crystal; symmetry; case; functional; density of states within about 0.2 eV of the Fermi energy [states/eV per atom]
YAuOS; R-3m; -; DFT-PBEsol; 0.169
LaAu2Zn2; I4/mmm; uniaxial strain ∥ [001]: +1%; DFT-HSE06; 0.487